Computed values

DD-r²SCAN run on beta-Si3N4 (space group P63/m), B on Si's site next to interstitial H, net spin 1 μB at charge -1 and 0 μB at charge -2, in a metastable form at charge -1 (remark: it has rearranged away from the named sites; one charge is never the lowest (negative U); the pair isn't bound at some charges; from an extrapolated curve; such barriers missed their lab check, and real ones can be far lower) finished: classical capture barrier from the configuration-coordinate curves (hole capture at charge -2) = 1.06 eV
transition-state theory on HSE06-D3(BJ)//r²SCAN+rVV10 run on OH-terminated amorphous HfO2 (6.7 OH nm⁻²), reaction MoO2Br2 → MoO2Br* + Br*, 1.19 nm² supercell, gas pressure 10 Pa (remark: r2SCAN+rVV10 missed its lab check on sticking probabilities; a lower path may exist; one patch of a glass that a learned potential made; other bonds change too; the saddle may be that of another motion; with estimated vibrations) finished: log10 of the rate constant of the reaction from the adsorbed state in s⁻¹ (250 °C) = 9.1